{"compound": "clean TiN(100)", "system": "reaction Co(CO)3(NO) → O* + C3CoNO3* at a full inhibitor layer of aniline (bound by aniline → C6H6N* + ½ H2; 4.5 per nm²), lateral cell area 1.78 nm², under 10 Pa of gas", "method": "transition-state theory on optB88-vdW//r2SCAN+rVV10", "remark": "not checked against measurements; with estimated vibrations", "Arrhenius activation energy of the reaction from the adsorbed state at 250 °C [eV]": 2.10, "decadic logarithm of the rate coefficient in s⁻¹ for reaction out of the adsorbed state at 250 °C": -9.6, "log10(k_rev/s⁻¹) at 250 °C": -3.9, "log10 of the reaction probability per impingement at T = 250 °C": -23.7}
{"compound": "a-HfO2 surface terminated by OH (6.7 nm⁻²), with Ru(PhEt)(Et-chd) anchored through Ru to the O of a surface O-H group whose H has moved to the Et-chd ligand", "system": "reaction Ru(PhEt)(Et-chd·H)* + H2 → RuH(PhEt)* + Et-chd·H2, 1.19 nm² supercell", "method": "optB88-vdW//r2SCAN+rVV10", "remark": "not checked against measurements; one patch of a glass that a learned potential made; the precursor's own reaction is doubtful", "reaction energy from the separated reactants to the adsorbed products [eV]": 0.69, "net reaction energy with reactants and products at infinite separation [eV]": 1.05, "product desorption energy [eV]": 0.35}